Computed values

With r²SCAN+SOC, we obtain for n-type carriers in monoclinic Sr₂GaGeN (P2₁/m, No. 11) (remark: The undoped crystal's own electrons and holes change the coefficient by 10 μV/K or more up to 10¹⁸ per cm³ at 300 K, up to 10²⁰ at 600 K and up to 10²⁰ at 900 K, and the second set's often at heavier doping and lower temperature too. Those values, of which some even have their sign reversed, hang on the gap, and on giving electrons and holes the same relaxation time. r2SCAN usually makes a gap too narrow. HSE06 gives these bands a gap of 0.50 eV) a thermopower at room temperature for a doping level of 1e+18 cm⁻³ of -292 μV/K, a thermopower at room temperature for a doping level of 1e+19 cm⁻³ of -335 μV/K, a thermopower at room temperature for a doping level of 1e+20 cm⁻³ of -151 μV/K and a thermopower at room temperature for a doping level of 1e+21 cm⁻³ of -37 μV/K.